Simulation summary

Ga4AlAs2Sb3 (Imm2) / DFT (r2SCAN) / a: 4.213 Å / b lattice parameter: 21.02 Å / c: 5.952 Å / mass density: 5.171 g/cm3 / mean NN distance: 2.524 Å